Computed values

Q: What does r²SCAN give for interstitial H in amorphous In-Ga-Zn oxide (In:Ga:Zn = 2:1:2) (charge -1, with H bonded to Ga at 1.69 Å, In at 1.94 Å, and 2.27 Å from the nearest O) (remark: a learned potential made the glass; this method's wavenumbers just missed their lab check)?
A: The highest harmonic vibrational frequency of H is 1537 cm⁻¹ and the Bader charge of H is -0.48 e.

Q: What does HSE06 (relaxed in HSE06) + transition-state theory with r²SCAN prefactors give for H at an interstitial site in amorphous In-Ga oxide (In:Ga = 1:2 at. ratio) (average over sites) (remark: a learned potential made the glass; not checked against measurements; in r2SCAN it would probably ionise first at some sites; a larger cell would probably lower r2SCAN's barrier at most sites)?
A: The log10 of the hop rate (s⁻¹) for the lowest-barrier jump of metal-bound H to form a hydroxyl, charge state -1, 100 °C is -3.0, the log10 of the hop rate (s⁻¹) for the lowest-barrier jump of metal-bound H to form a hydroxyl, charge state -1, 250 °C is 1.7 and the log10 of the hop rate (s⁻¹) for the lowest-barrier jump of metal-bound H to form a hydroxyl, charge state -1, 400 °C is 4.3.

Task: estimate the r²SCAN + Boltzmann transport with a constant mean free path result for L10 PtCd (r2SCAN-optimized geometry) (remark: not checked against measurements).
Answer: transverse orbital magnetoresistance Δρ/ρ at Bλ = 100 T nm (averaged over three axes) 0.46 %, transverse orbital magnetoresistance Δρ/ρ at Bλ = 1000 T nm (averaged over three axes) 17 %, longitudinal orbital magnetoresistance Δρ/ρ at Bℓ = 100 T nm, averaged over three axes 0.096 % and longitudinal orbital magnetoresistance Δρ/ρ at Bℓ = 1000 T nm, averaged over three axes 2.0 %

Task: estimate the harmonic transition-state theory on rev-vdW-DF2 result for the surface reaction CH$_2$CC(ads) + O(ads) → CHCC(ads) + OH(ads) on Ir(211) (remark: this method missed its lab check on barriers).
Answer: 200 °C forward rate constant per site at unit coverages, log10(k/s⁻¹) -7.2, 300 °C forward rate constant per site at unit coverages, log10(k/s⁻¹) -3.6, 400 °C forward rate constant per site at unit coverages, log10(k/s⁻¹) -1.1 and log10 of the reverse rate coefficient in s⁻¹ per surface site at 300 °C, for unit coverages of the reacting species 0.9

Q: What does ωB97M-V//ωB97X-D3(BJ) give for gaseous MoO(NH2) (name: amidooxomolybdenum)?
A: The ground-state 2S + 1 value is 4.

Q: What does LAK on r²SCAN geometries give for an O atom (bonded to 3 In and 2 Zn; to 2 In and 2 Zn without the defect; 3.41 Å from the defect) at an O vacancy holding one H (charge +1; as H on metal; the missing O was bonded to 4 In; nearest metals In at 2.1 Å, In at 2.2 Å, In at 2.2 Å, In at 2.4 Å and Zn at 3.5 Å) in a-InZnO (In:Zn = 1:1) (remark: such values missed their lab check; a learned potential made the glass)?
A: The ¹⁷O quadrupole coupling C_Q (eQV_zz/h) is -2.06 MHz.

Task: estimate the rev-vdW-DF2 on r²SCAN+rVV10 geometries result for one H2O molecule on free-standing monolayer 1H-MoS2 with two S vacancies, one in each face and as close as they can be (remark: r2SCAN+rVV10 missed its lab check on the few such cases measured; the molecule can also react with the sheet).
Answer: energy of physisorption (negative if energetically favourable) -0.184 eV

Q: What does r²SCAN+rVV10 give for Ga-doped brookite TiO$_2$ (2 Ga on Ti sites and 1 oxygen vacancy per 8 f.u.) (lowest in energy of the arrangements tried, cell shape and volume relaxed, space group P1) (remark: not checked against measurements; the brookite cell's phonons weren't tested)?
A: The avg. bond distance for Ti is 1.921 Å, the effective number of nearest neighbors around Ti is 5.4, the avg. bond distance for Ga is 1.918 Å and the effective number of nearest neighbors around Ga is 4.9.

Q: What does ωB97X-D3(BJ) give for gaseous RuO⁺ (doublet, cation of: ruthenium monoxide) (remark: a ground state's spin is unsure)?
A: The energy of zero-point vibrations is 0.069 eV and the harmonic frequency ω$_e$ is 1111 cm⁻¹.

Task: estimate the rev-vdW-DF2 result for the reaction Ti(CH3CH(CH2)CH3)Cl3* → TiCl3* + CH3CH(CH2)CH3* on Al-terminated γ-TiAl(110).
Answer: titanium-carbon distance in the activated complex (bond being broken) 3.80 Å, abs(ν$_{imag}$) at the TS, rigid slab 32 cm⁻¹, Bader charge on the adsorbate in the transition state (net) -1.93 e and ZPE difference between transition state and initial state -0.06 eV

Q: What does HSE06 ΔSCF on r²SCAN geometries give for P on N's site in β-Si3N4 in P63/m (charge 0, on the N site with 3 Si at 1.73 to 1.74 Å, atom: Si with 3 N at 1.72 to 1.74 Å and 1 P at 2.10 Å, 2.1 Å from the defect) (remark: such values missed their lab check; the frozen core may make Si's shifts 10 to 20% too large)?
A: The Si 2p XPS chemical shift relative to the defect-free host is -0.67 eV.

Task: estimate the r²SCAN+rVV10 result for an inhibitor layer of 1-hexyne (bound by BuCCH + H* → C6H11*) on amorphous SiO$_2$ with 4.1 OH/nm² (slab cell with a surface area of 1.45 nm²) (remark: this method missed its lab check on layers' densities and losses; one patch of a glass that a learned potential made; the slab has a lower form; this layer may not form).
Answer: saturated surface coverage, with filling stopped when sites run out or the energy gain per further molecule is more than 0.7 eV below that of the first 3.4 molecules per nm²